Computed values

wurtzite AlN in P6_3mc, complex of Ga incorporated on the Al sublattice and a vacant Al site, charge -2, spin 1/2, about Cs symmetry, nucleus: N with 4 Al at 1.89 to 1.90 Å, 2.89 Å from the atom with the most spin, mean of 2 alike | DD-PBE0 on HSE06 geometries | a_iso(¹⁴N): 3.83 MHz | nitrogen-14 anisotropic hyperfine parameter (A∥ − a)/2: 2.07 MHz | ¹⁴N quadrupole coupling constant e²qQ/h: -0.07 MHz | atomic spin population (Voronoi partitioning): 0.035 electrons